First-principles data

formula; symmetry; system; method; result
orthorhombic Cs3BiSe4; Pnma; -; r2SCAN+rVV10; net magnetic moment 0.00 μB per atom
monoclinic Si2O3Cl2; C2; -; r2SCAN+rVV10; "shear modulus 10 GPa; Young's modulus 23 GPa"
monoclinic Ta4GaSiB4; P2/c; -; r²SCAN; net magnetic moment 0.00 μB per atom
Co8IrPt23; P4/mmm; (111) surface, slab: large; r²SCAN; "adsorption energy of H2O by r2SCAN -0.61 eV; adsorption energy of NH3 by r2SCAN -1.38 eV; adsorption energy of H2O less that of NH3 by r2SCAN 0.77 eV"
cubic Lu2C; Fd-3m; -; r2SCAN+D4; "elongation of the equilibrium shape 1; flatness of the equilibrium shape 1; mean surface energy of the equilibrium shape 1.22 J/m²; formation energy of a 5 nm particle -0.262 eV per atom"
Zr2TiGeO8; I-42m; -; r²SCAN; "shear modulus 85 GPa; Young's modulus 228 GPa"
monoclinic Y3Pt4Al7 (10-1) surface; C2/m; -; r²SCAN; surface energy 1.51 J/m²
tetragonal BaCoGa6; P4/mmm; -; GGA-PBEsol; volume 18.6 Å³ per atom
tetragonal W3Ge; I4/mmm; -; r2SCAN+rVV10; "density 15.81 g/cm³; energy above competing phases 115 meV/atom; cohesive energy 7.20 eV/atom; states at Fermi level 0.28 per eV per atom"
orthorhombic Ni3P (011) surface; Pnma; treated as non-magnetic; r2SCAN+rVV10; work function 4.86 eV
triclinic TiB4O2N4; P-1; -; HSE; calculated band gap 1.76 eV
monoclinic RbBiO2; C2/c; -; G0W0 with spin-orbit coupling; calculated band gap 3.74 eV
hexagonal ordered Cs0.25Rb0.75CdCl3; P-62c; treated as non-magnetic; r2SCAN+rVV10; volume 28.0 Å³ per atom
tetragonal Cs2Ca6Ag2SnSb3; P4mm; -; r2SCAN+rVV10; "shear modulus 14 GPa; Young's modulus 36 GPa"
trigonal Sr2Ni (0001) surface; P-3m1; slab: large; RPBE; "adsorption energy of H by RPBE -0.63 eV; adsorption energy of CO by RPBE -0.78 eV; adsorption energy of H less that of CO by RPBE 0.15 eV"
monoclinic OsTe16S7O56; Pm; -; r2SCAN+rVV10; formation energy -1.23 eV per atom